| Compound | Symmetry | Theory | Refr. index | Birefringence δ |
|---|---|---|---|---|
| alpha-Bi2O2(SeO3) | - | HSE06, of the electrons alone, at long wavelengths | 2.063 | 0.131 |
| Ta2B2O7(C2O4) | Cm | PBE, of the electrons alone, at long wavelengths | 1.656 | 0.251 |
| Na3TlF6 | P21/c | r2SCAN, of the electrons alone, at long wavelengths | 1.458 | 0.019 |
| TaPtTl | F-43m | r2SCAN, of the electrons alone | 4.560 | 0.000 |